Simulation summary

Stillinger-Weber (force field) gives tetragonal ordered CdS0.5Se0.5 (space group P-4m2) (biaxially strained by +3% in the (110) plane) an energy difference ΔE with respect to the unstrained lattice of 14.62 meV atom⁻¹ and an average in-plane stress (tensile positive) of 2.866 GPa.

DFT (r2SCAN) gives orthorhombic Sr4MnTaO8 (space group Cmmm) a maximum local spin moment of 3.720 μB.

DFT (PBEsol) gives YScInN3 (space group I4mm) (+2% biaxial strain in the (100) plane, other dimensions held) a harmonic mean of the directional hole effective masses of 0.365 m₀, an energy difference ΔE with respect to the unstrained lattice of 12.88 meV atom⁻¹ and an average in-plane stress (tensile positive) of 7.668 GPa.

GW (G₀W₀@PBE) gives trigonal BaAlSiH (space group P3m1) a calculated direct gap Eg,dir of 1.627 eV.